Formula	Space group	Case	Method	Result
ZnGeP$_{2}$	P$\bar{4}$m2, No. 115	-	DFT-r2SCAN	root-mean-square displacement of Zn along one axis at 0 K 0.045 Å; root-mean-square displacement of Ge along one axis at 0 K 0.040 Å; root-mean-square displacement of P along one axis at 0 K 0.047 Å
KZnB₃O₆	P1̄	-	DFT-r2SCAN	highest polar LO phonon frequency 1531 cm-1
C$_{2}$H$_{2}$N$_{8}$O$_{3}$Pb	C2/c, No. 15	-	r2SCAN and r2SCAN+rVV10	static dielectric constant κ 12.7
lanthanum palladium phosphide LaPdP	P6$_{3}$/mmc, No. 194	-	DFT-r2SCAN	maximum phonon energy 40 meV
YZnPO	R$\bar{3}$m, No. 166	-	DFT-r2SCAN	direction-averaged coefficient of linear thermal expansion (CLTE) at 300 K 10.4 ppm/°C; average linear CTE (300–1000 K) 11.3 ppm/°C; fully quasi-harmonic thermal expansion coefficient at 300 K 10.9 ppm/°C; average Gruneisen parameter at 300 K 1.50; thermal pressure coefficient at 300 K 3.3 MPa/K; zero-point volume expansion 0.59 % of volume
half-Heusler CePdBi	-	T = 300 K	r2SCAN+rVV10	frequency at which the normalised accumulated lattice thermal conductivity reaches 50% 51 cm-1; frequency at which the normalised accumulated lattice thermal conductivity reaches 90% 93 cm-1
clinoenstatite (MgSiO$_{3}$)	P2$_{1}$/c, No. 14	T = 600 K	DFT-r2SCAN	third-order force as a percentage of the second-order force for classical thermal displacements 19; four-phonon share of heat-carrying phonon scattering in per cent 12; percentage contribution of tunneling to thermal conductivity 24
LiCoF4	P21/c	-	DFT-HSE06	electronic dielectric constant 2.50; index of refraction 1.58; birefringence 0.028; normal-incidence reflectivity from ε$_{∞}$ 0.051; high-frequency polarizability α$_{∞}$ 5.09 Å³ per formula unit